DFT results

compound  space group  method  result
monoclinic Ge₂Bi₂Te₅  Cm  B3LYP  theoretical band-gap energy 0.64 eV
Mn4Sn2CN  P-3m1  WC  density of electronic states g(E) within roughly 0.2 eV on either side of the Fermi level 0.794 states/eV per atom; degree of spin polarisation around EF -47.39 %; highest spin magnetic moment among all atomic sites 2.107 μ_B